First-principles data

| Compound | System | Method | Remark | Result |
|---|---|---|---|---|
| the reaction CH2* + O* → CH* + OH* on Cu(111) | - | optB88-vdW//rev-vdW-DF2 | not checked against measurements | Δ_rE for separately adsorbed species -0.14 eV |
| bare C54-TiSi2(001) | etch step NF3(g) → 3 F (each on 1 Ti) + N (on 2 Si and 1 Ti) (NF3 breaking its N-F bond), 1.57 nm² cell | rev-vdW-DF2//r²SCAN+rVV10 | not checked against measurements; other bonds change too; the surface is metastable, as it has a lower form | reaction energy relative to the separated reactants -12.70 eV |
| the reaction N2H4* + Br* → NH2NH* + HBr* on Mo(110) precovered with 3.6 Br per nm² | 1.12 nm² cell | RPBE//rev-vdW-DF2 | not checked against measurements | Δ_rE for separately adsorbed species 1.36 eV |
| OCH3-covered SiO2(101) in the α-cristobalite phase with an areal density of 4.9 OCH3/nm² | reaction OMe* + BuSH → SBu* + MeOH (BuSH = butanethiol), surface cell area 1.63 nm² | HSE06-D3(BJ)//r²SCAN+rVV10 | not checked against measurements | adsorbed-product state energy with respect to the isolated reactants -0.11 eV; reaction energy from the separated reactants to the separated products 0.26 eV; E_des of the gaseous product 0.38 eV |
| H-covered Ge(001)-2×1 with one As atom in place of the first atom's dimer partner | reaction H* + H* → H2(g) (recombinative desorption) at neighbouring atoms of two dimers in one row (Ge-H and Ge-H), no H on As, 2.56 nm² surface cell | rev-vdW-DF2//r²SCAN+rVV10 | not checked against measurements | overall reaction energy, products separated 1.08 eV; energy of reaction to the adsorbed products (desorption not included) 1.02 eV; desorption energy of the gas-phase product 0.05 eV |
| phosphosilicate glass with one P to eight Si (modelled as Si32P4O74) | reaction P-O + NH3 → P-NH2 + H-O of one molecule with one P-O bond, at one 1.56 Å bond picked as typical, with the attacked P bonded to 4 O, and the leaving O to 1 P and 1 Si at an angle of 143° to the bond | r²SCAN+rVV10 | this method missed its lab check on reaction energies; the glass is a bond-switching model | energy of the product minus that of the free molecule plus the empty glass -0.05 eV |
| the reaction AlCl2I* → AlClI* + Cl* on Al-terminated Al3Ta(110) | - | rev-vdW-DF2 | this method puts whole depositions too far uphill | Δ_rE for separately adsorbed species 0.44 eV |
| reaction Ir(Cp)* → Ir* + (Cp)* on Ir(111) | - | RPBE//rev-vdW-DF2 | this method puts whole depositions too far uphill | Δ_rE for separately adsorbed species 1.27 eV |
| the reaction cyclo[C(CH2CH3)(Si)CHCHCHCH]* → (EtCp)* + Si* on Si-terminated IrSi(011) (axes b < a < c) | - | optB88-vdW//rev-vdW-DF2 | not checked against measurements | Δ_rE for separately adsorbed species -0.07 eV |
| the reaction Cu(hfac)* → Cu(CF3C(O)CC(CF3)O)* + H* on Al-terminated θ-CuAl2(001) | hfac: hexafluoroacetylacetonate | RPBE//rev-vdW-DF2 | this method puts whole depositions too far uphill | Δ_rE for separately adsorbed species 0.81 eV |
| the reaction SiBr2I* → SiBr2* + I* on Si-terminated tetragonal MoSi2(112) | - | r²SCAN+rVV10//rev-vdW-DF2 | not checked against measurements | Δ_rE for separately adsorbed species -0.49 eV |
| *AlClI3 → *AlClI2 + *I on the Al/Ir-terminated IrAl(110) facet | - | optB88-vdW//rev-vdW-DF2 | this method puts whole depositions too far uphill; a bond is so stretched that an adsorbate may be little more than its pieces | Δ_rE for separately adsorbed species -0.56 eV |
| the reaction cyclo[CH(SiCl3)CHCHCHCH]* → (Cp)* + SiCl3* on Si-terminated Mo3Si(110) | - | rev-vdW-DF2 | not checked against measurements | Δ_rE for separately adsorbed species -1.17 eV |
| elementary step RuI2* + * → RuI* + I* on Ru(0001) | - | RPBE//rev-vdW-DF2 | this method puts whole depositions too far uphill; a pose with a barely broken bond is lower | Δ_rE for separately adsorbed species -0.08 eV |
| bond cleavage in MoO2(NH)* yielding MoO2N* and H* on the Mo/N-terminated (001) facet of β-phase Mo2N | - | rev-vdW-DF2 | this method puts whole depositions too far uphill | Δ_rE for separately adsorbed species 0.00 eV |
| scission of surface-bound CCCH2CH(O)CC into surface-bound CCCH2CHO and C2 on W(110) | - | rev-vdW-DF2 | not checked against measurements | Δ_rE for separately adsorbed species -0.25 eV |
| otherwise H-covered Si(110) | reaction SiH3* → SiH* + H2(g) (elimination from an adsorbed fragment; the group's H leaves with one of its own H atoms) at two bonded surface atoms (Si-SiH3 and Si-H), 1.25 nm² cell | rev-vdW-DF2//r²SCAN+rVV10 | not checked against measurements | overall reaction energy, products separated 1.90 eV; energy of reaction to the adsorbed products (desorption not included) 1.83 eV; desorption energy of the gas-phase product 0.07 eV |
| I atom transfer from adsorbed SiI2OH to the Si-terminated (112) surface of tetragonal WSi2, leaving SiIOH* | - | RPBE//rev-vdW-DF2 | not checked against measurements | Δ_rE for separately adsorbed species -0.48 eV |
| the reaction Co(tmeda)Cl* → CoCl* + tmeda* on Co/Si-terminated CoSi(100) precovered with 15.4 Si per nm² | 1.56 nm² cell, tmeda: tetramethylethylenediamine | rev-vdW-DF2 | this method puts whole depositions too far uphill; the surface itself rearranges; an adsorbed state may be short-lived; the layer rearranges into a higher form than its reference, and a lower one may exist; the layer is metastable | Δ_rE for separately adsorbed species 0.26 eV |
| the reaction SiCl3CH3* → SiCl2CH3* + Cl* on Ni-terminated δ-Ni2Si(100) (axes b < a < c) | - | optB88-vdW//rev-vdW-DF2 | not checked against measurements | Δ_rE for separately adsorbed species -0.79 eV |
| reaction Nb(CH3NCH2)(N(CH3)2)* → Nb(N(CH3)2)* + CH3NCH2* on Si-terminated NbSi2(10-12) | - | rev-vdW-DF2 | this method puts whole depositions too far uphill | Δ_rE for separately adsorbed species 0.15 eV |
| loss of one H atom from adsorbed SiHF3 to the surface, forming SiF3* and H*, on Si-terminated TaSi2(10-12) | - | optB88-vdW//rev-vdW-DF2 | not checked against measurements | Δ_rE for separately adsorbed species -0.57 eV |
| reaction Ta(HI)N* → TaN* + HI* on N-terminated ε-TaN(10-11) | - | r²SCAN+rVV10//rev-vdW-DF2 | this method puts whole depositions too far uphill | Δ_rE for separately adsorbed species -0.32 eV |
| PO* → O* + P* on Al/Ni-terminated NiAl(110) | - | RPBE//rev-vdW-DF2 | not checked against measurements | Δ_rE for separately adsorbed species -0.71 eV |
| *CH3CH2CH3 → *CH3CH2CH2 + *H on the Ni/Si-terminated NiSi(111) facet | - | rev-vdW-DF2 | not checked against measurements | Δ_rE for separately adsorbed species -0.87 eV |
| clean TiN(100) | reaction [C5H4N]* + MoF6 → F* + [C5H4N]MoF5* at a full inhibitor layer of pyridine (bound by pyridine → C5H4N* + ½ H2; 4.5 per nm²), surface cell area 1.78 nm² | r²SCAN+rVV10 | not checked against measurements; in the adsorbed product the ligand only bridges to the surface | adsorbed-product state energy with respect to the isolated reactants -1.99 eV |
| elementary step CH3CH2CHC* + * → CH3CHCHC* + H* on Rh(211) | - | rev-vdW-DF2 | not checked against measurements | Δ_rE for separately adsorbed species -0.46 eV |
| amorphous Al2O3 with 7.2 F per nm² | reaction HfCl4 → HfCl3* + Cl*, 1.11 nm² cell | optB88-vdW//r²SCAN+rVV10 | not checked against measurements; one patch of a glass that a learned potential made; the slab has a lower form | adsorbed-product state energy with respect to the isolated reactants -1.70 eV |
| elementary step CH3CH2OH* + * → CH3CH2O* + H* on Co(0001) | - | RPBE//rev-vdW-DF2 | not checked against measurements | Δ_rE for separately adsorbed species -0.57 eV |
| Si0.5Ge0.5(100)-2×1 capped with one F per dimer atom | etch step (*Si)2(*SiF)GeF + F2(g) → (*Si)(*SiF)GeF2 + *SiF (F2 breaking the Ge-Si back bond), starting geometry around one Ge atom: Ge-F bond of 1.74 Å, Ge-Si bonds of 2.40, 2.41 and 2.46 Å, in a cell of 1.22 nm² | HSE06-D3(BJ)//r²SCAN+rVV10 | not checked against measurements; one random arrangement of the alloy | reaction energy relative to the separated reactants -6.13 eV |
| AlN(0001) with 3/4 ML NH2 and 1/4 ML NH3 on the top-layer Al atoms | reaction N-H* + MoF6 → N-MoF5* + HF, surface cell area 1.00 nm² | ωB97M-V//r²SCAN+rVV10 | not checked against measurements; other bonds change too; the polar slab has an unscreened field | adsorbed-product state energy with respect to the isolated reactants -1.73 eV; reaction energy from the separated reactants to the separated products -1.13 eV; E_des of the gaseous product 0.60 eV |
| clean Si(001)-2×1 | reaction PH3(g) → PH2* + H* (dissociative adsorption; PH2 goes to the Si atom and H to the Ga atom) at the two atoms of one dimer (bare Si and bare Ga), 2.36 nm² cell | rev-vdW-DF2//r²SCAN+rVV10 | not checked against measurements | reaction energy from separated reactants to product -1.28 eV |